DFT results

Q: What does RPBE//rev-vdW-DF2 give for Ir(hfac)(CO)2 adsorbed on Ir(211) precovered with 4.4 Al per nm² (1.82 nm² cell, hfac: hexafluoroacetylacetonate) (remark: the same calculation in rev-vdW-DF2 missed its lab check on clean surfaces; it may split as it lands)?
A: The energy of adsorption (negative = exothermic) is -3.14 eV.

Q: What does r²SCAN+rVV10//rev-vdW-DF2 give for Si₂H₆ adsorbed on the Si-terminated CoSi₂(111) surface pre-covered by 9.0 Cl nm⁻² (1.12 nm² of surface per periodic cell) (remark: the same calculation in rev-vdW-DF2 missed its lab check on clean surfaces; the surface itself rearranges; may include a further rebuilding of the surface)?
A: The energy of adsorption (negative = exothermic) is -0.26 eV and the ΔΔE_ads vs. clean surface (positive = weaker binding) is 0.08 eV.